Simulation summary

According to DFT-r2SCAN, CuAu2Zn (I4/mmm, no. 139) has a permittivity at 633 nm (ε1) of -15 and a permittivity at 633 nm (ε2) of 1.9.

According to r²SCAN+U+rVV10, molybdenum tribromide (P63/mcm, no. 193) has a formation energy of -0.9 eV per atom. In the lab, MoBr3 (phase not stated) shows a formation enthalpy of -284 kJ/mol (298 K).

At the r²SCAN+rVV10 level, GdAsTe (Pnma, no. 62) shows a shear modulus of 47.2 GPa, a Young's modulus of 116 GPa, a Poisson ratio of 0.22, a density of 7.79 g/cm³, a hydrostatic bulk modulus of 69.8 GPa and a universal anisotropy index of 0.27.

According to r²SCAN+rVV10, Ba3GaO (Pnma) has a bulk modulus of 37 GPa.